{"formula": "gas-phase dissociation In(NMe2)⁺ → In⁺ + NMe2", "xc": "ωB97M-V//ωB97X-D3(BJ)", "remark": "not checked against measurements", "D(0 K) [eV]": 1.33}
{"formula": "H/Si(100)-(2×1) (1 H on each dimer atom)", "case": "ordered monolayer of the alkene C8H7F9 (Si-H* + R-CH=CH2 → Si-CH2CH2R*, R = 1H,1H,2H,2H-perfluorohexyl)", "xc": "rev-vdW-DF2", "remark": "this kind of calculation missed its lab check", "packing density with the lower energy per molecule (2.26 vs. 3.38) [molecules/nm²]": 2.26}
{"formula": "AlBrCl_ads → AlBr_ads + Cl_ads on aluminum-terminated Al3Ti(110)", "xc": "rev-vdW-DF2", "length of the breaking Al-Cl bond in the transition state [Å]": 3.23, "magnitude of the TS imaginary frequency with the slab atoms held fixed [cm^-1]": 67, "net Bader charge of the adsorbate at the transition state [e]": -1.01, "change in forward activation energy on including zero-point energy [eV]": -0.01}
{"formula": "the gas-phase reaction Ni(CO)3(NH3) → Ni(CO)3 + NH3", "xc": "r2SCAN-D4//PBE0-D3(BJ)", "remark": "this method missed its lab check", "bond dissociation energy at 298 K (as an enthalpy) [kJ/mol]": 78.7}